WMoSe3Te in P3m1 by PBE+D3(BJ) -> unit cell dimension a 3.331 Å, lattice parameter c 13.01 Å, ρ 8.557 g/cm3, average nearest-neighbor distance 2.566 Å, shortest center-to-vertex distance in the W coordination polyhedron 2.545 Å, longest W bond length in the first coordination shell 2.547 Å